Computed values

| Crystal | Symmetry | Theory | Calculated density [g/cm3] | Decomposition energy ΔEd (compound minus competing phases) [meV atom⁻¹] | Cohesive energy Ec [eV/atom] | DOS(EF) [per eV per atom] |
|---|---|---|---|---|---|---|
| Ti4ZnN2 | R-3m | r2SCAN meta-GGA | 5.34 | 36 | 5.52 | 0.69 |